First-principles data

- BaO3 [Aea2], (011) surface, ending in half a plane of O over half a plane of Ba and O and, on the other side, ending in half a plane of Ba over half a plane of O and O: r²SCAN mean surface excess energy per unit area 0.71 J m-2, average tensile surface stress (τ$_{11}$ + τ$_{22}$)/2 -0.2 N/m
- BaSrTa2O7 [Immm], neutral O vacancy, site 4h at 0 0.21 0.5, O-rich: r²SCAN formation energy without structural relaxation 6.75 eV, variation of the total magnetic moment 0.0 Bohr magnetons
- Na$_2$Cr$_2$O$_7$ [P$\bar{1}$], (0 1 1) surface plane, terminated by a half-occupied layer of O, with O, Cr, a half-occupied layer of O and Na$_2$CrO$_3$ beneath: r²SCAN calculated forbidden gap width at the crystal surface 2.61 eV
- Cd$_2$OSe [I$\bar{4}$2d], V$_\text{Cd}$: r²SCAN with HSE06 band edges (remark: further charges may be stable) E$_{ZPL}$ (hole capture, initial charge +3) 0.44 eV, relaxation energy for hole capture in charge state +3 1.24 eV